DFT results

According to r²SCAN+rVV10, a 2D form of MoO3-II (No. 11) (1 layer) has an electron affinity of 6.89 eV. As measured, MoO3 (Pnma) has an electron affinity of 6.4 eV.

At the r2SCAN meta-GGA level, the (010) surface of Cd3ZnO4 (C2/m) (6.6 Å film) shows an electron affinity of 4.88 eV.

At the HSE06 hybrid DFT level, a (100) slab of HfO2 (about 9 Å thick, with Sn for the outermost Hf) shows an electron affinity of 4.48 eV.

At the DFT-LDA level, the (110) surface of CuPN2 (I-42d) (6.2 Å film) shows an electron affinity of 4.38 eV.

At the PBEsol+D3(BJ) level, a 2D form of BiSbSe2Te (No. 160) (3 layers) shows an electron affinity of 4.90 eV.

At the DFT (PBE) level, the (100) face of Ga3As2Bi (No. 119) (8.5 Å film) shows an electron affinity of 4.03 eV.

According to revPBE+D3(BJ), the (11-20) face of KHgSb (No. 194) (4.8 Å film) has an electron affinity of 2.39 eV.

According to DFT (PBEsol), the (100) surface of HfTiO4 (Pmn21) (5.8 Å film) has an electron affinity of 3.36 eV.